{"formula": "LuY2F3Br6", "sg": "#12", "xc": "HSE06+D3(BJ)", "shear modulus (Hill average) [GPa]": 17.10, "Young's modulus (Hill average) [GPa]": 42.35, "highest zone-centre vibration of the computed cell [cm⁻¹]": 517.6, "energy of mixing from YFBr2 and LuFBr2 in the Immm structure [meV/atom]": 0.055, "Poisson's ratio (Hill average)": 0.239}